| Compound | Symmetry | Theory | Shear modulus (Hill average) [GPa] | Young's modulus (Hill average) [GPa] | Elastic constant C11 [GPa] | Elastic constant C12 [GPa] | Elastic constant C13 [GPa] | Elastic constant C33 [GPa] | measured |
|---|---|---|---|---|---|---|---|---|---|
| AgCu4S4 | P-3m1 | PET-OMat-S (machine-learned potential) | 14.08 | 39.88 | 135.4 | 91.76 | 43.91 | 108.4 | - |
| wurtzite HgTe | P63mc | DFT-PBEsol | 13.66 | 36.98 | 61.51 | 35.91 | 27.72 | 73.27 | HgTe (F-43m): shear modulus = 14.6 GPa (290 K, Hill average from single-crystal stiffnesses), Young's modulus = 39.4 GPa (290 K, Hill average from single-crystal stiffnesses) |